Computed values

Neutral Li on the Zn site in Li4Zn4As3P in #215 (24-atom cell) was studied in HSE06, where its calculated largest spacing between adjacent energy levels near the Fermi level equals 1.522 eV and its calculated energy of the lowest unoccupied state relative to the highest occupied state equals 0.000 eV.
When undoped GaN (hexagonal, P63mc) is measured, the band gap is 3.4 eV. A neutral Ga vacancy in wurtzite gallium nitride in #186 (36-atom cell) was studied in HSE06@PBE, where its calculated largest spacing between adjacent energy levels near the Fermi level equals 1.048 eV, its calculated energy of the lowest unoccupied state relative to the highest occupied state equals 0.429 eV, its net magnetic moment of the simulation cell (spin only) equals 3 μB and its max. atomic spin moment ms equals 0.237 μB.
Te substituting for Se (site 4 of 4) in InGa3Se4 in P3m1 (1 in 16) was studied in PBEsol+D3, where its calculated largest spacing between adjacent energy levels near the Fermi level equals 0.569 eV and its calculated energy of the lowest unoccupied state relative to the highest occupied state equals 0.569 eV.
As measured, undoped MgGeP2 (sphalerite, F-43m) has a band gap of 2.0 eV. Within PBE, a Ga dopant on a Mg site in chalcopyrite magnesium germanium phosphide (1 in 8) is found to have a calculated largest spacing between adjacent energy levels near the Fermi level of 0.999 eV and a calculated energy of the lowest unoccupied state relative to the highest occupied state of 0.000 eV.